- near-interface regular Si-Si bond in SiO₂ on Si(001), 1.6 Å into the Si from interface 2, at a site bonded to 1 O + 3 Si: HISS (remark: one site in one model; shallow levels aren't counted) Fermi-level-independent charge state within the band gap of Si 0.00 e
- beta-Si3N4 (P63/m), C on N's site, charge -1, Cs symmetry, local vibrational mode: the only one: RPBE at r²SCAN's lattice (remark: may lie within the host's longitudinal optical band) harm. freq. 1170 cm^-1
- H-terminated Si(111) (one H per top-layer Si atom), N atom (in F2N; bonded to 2 F, and to Si of the surface) of reacted NF3 (split into F2N (on Si) and F (on Si)), coverage 0.87 per nm²: r²SCAN ΔSCF on r²SCAN+rVV10 geometries (remark: not checked against measurements; other products may be lower; less sure, as electrons probably drifted into a level that the hole pulls down) N 1s XPS peak shift in binding energy, referenced to N with 3 bonded F neighbours in NF₃ vapour -7.71 eV, core-hole screening part of the N 1s CLS relative to N coordinated to 3 F in an isolated NF₃ molecule -3.24 eV
- a-GaZnO (Ga:Zn = 1:2), O atom (bonded to 4 Zn at 1.91 to 2.15 Å), defect-free, quenched sample 2: r²SCAN with semicore states (remark: such values missed their lab check; a learned potential made the glass) ¹⁷O QCC (C_Q) 3.80 MHz
- Mg-doped m-Hf₀.₅Zr₀.₅O₂ (P21/c), 3.12 cat% Mg, with 1.56% compensating O vacancies, clamped to the polar phase's (001) plane at -1% biaxial strain, in its own lowest orientation, one quasi-random Zr16Hf15MgO63 cell: r²SCAN+rVV10 CN_eff(Mg) 5.8, average bond length of Mg 2.110 Å, CN_eff(Hf) 6.6, average bond length of Hf 2.115 Å, CN_eff(Zr) 6.6, average bond length of Zr 2.126 Å
- gas-phase dissociation InMe2(NH2)⁻ → InMe(NH2)⁻ + CH3: ωB97M-V//ωB97X-D3(BJ) (remark: not checked against measurements; a structure keeps a stray imaginary mode) 0 K dissociation energy 1.47 eV
- the reaction AlH2(N(CH3)3)* → AlH2* + N(CH3)3* on Cu(111): rev-vdW-DF2 (remark: this method puts whole depositions too far uphill) reaction energy E_rxn, non-interacting separate adsorbates 0.42 eV
- Ni/Si-terminated NiSi(111) with N in a subsurface interstitial position, axes b < a < c, 1.3 N atoms/nm², most stable site up to 2.15 Å deep: rev-vdW-DF2 z(N) − z(top atoms of clean surface) -1.87 Å, nearest N–Si separation 1.77 Å, nearest N–Ni separation 1.98 Å, AIM atomic charge q_N -2.09 e
- (Be, O)-codoped zb-Al₀.₇₅Sc₀.₂₅N (Be on 4.17% of cation sites, O on 4.17% of anion sites), stress-free, one quasi-random Al34Sc12Be2N46O2 cell: r²SCAN+rVV10 average Bader charge of Al 2.49 e, average Bader charge of Sc 1.87 e, average Bader charge of Be 1.73 e, average Bader charge of N -2.33 e, average Bader charge of O -1.60 e
- α-alumina (R-3c, No. 167), substitutional Si on the Al site, charge 0, spin 1/2, about C3 symmetry: PBEsol on HSE06 geometries (remark: this charge is never the stable one) summed spin population Σρ(Al) 0.06 electrons, summed spin population Σρ(O) 0.48 electrons, summed spin population Σρ(Si) 0.46 electrons
- gas-phase reaction MgCl(hmds) → MgCl + hmds, hmds: bis(trimethylsilyl)amido: PBE0-D3(BJ) reactant Mg-N distance to the leaving group 1.913 Å, cumulative Wiberg-Mayer bond order of the leaving ligand to the remaining fragment 0.30, relaxed force constant of the bond that breaks 232 N/m, Σq_Bader over the atoms of the leaving ligand, reactant state -0.84 e, unrelaxed electronic dissociation energy 403 kJ mol⁻¹
- the reaction NH2* + O* → NH* + OH* on Si-terminated MnP-type RhSi(011) (axes b < a < c): r²SCAN+rVV10//rev-vdW-DF2 (remark: not checked against measurements) reaction energy E_rxn, non-interacting separate adsorbates 0.16 eV
- amorphous InGaZnO₄ with 6.9 OH groups/nm², N atom (in C2H7InNO; bonded to 2 C and In, and to Ga of the surface) of the adsorbed product of the step O-In(NMe2)2* + H2O → O-In(NMe2)(OH)* + HNMe2 (earlier: In(NMe2)3 monomer binds at O-H and loses NMe2 as HNMe2), coverage 0.86 per nm²: r²SCAN+rVV10 (remark: one small patch, and a learned potential made the glass; the surface is metastable, as it has a lower form; the product may have lower forms) nitrogen–carbon bond length 1.47 Å, nitrogen–indium bond length 2.23 Å, length of the N-Ga bond to the substrate 2.01 Å, vertical position with respect to the top non-H surface atom prior to adsorption 0.7 Å
- substitutional ruthenium on an tantalum site in a-Ta₂N, mean over sites: RPBE on r²SCAN geometries (remark: not checked against measurements; a learned potential made the glass; sites were chosen for an easy hop of the host's atom) jump barrier into an adjacent tantalum vacancy 0.40 eV
- Ru(cyclo[C(CHCH₃)CHCHCHCHCH])(CH₂CHCHCH₂) surface species on (10-11)-oriented ruthenium: rev-vdW-DF2 (remark: this method missed its lab check; a bond is so stretched that an adsorbate may be little more than its pieces) formation energy (reference species: Ru(s), CH₄(g), H₂(g)) 8.10 eV
- gas-phase reaction MoF6 + SiH3NHSiH3 → Mo(N(SiH3)2)F5 + HF, second reactant: a molecular model of an imide bridge; surface modeled: silicon nitride: PW6B95-D3(BJ)//ωB97X-D3(BJ) (remark: not checked against measurements) enthalpic barrier at 298 K from infinitely separated reactants along the singlet reaction path 74.5 kJ mol⁻¹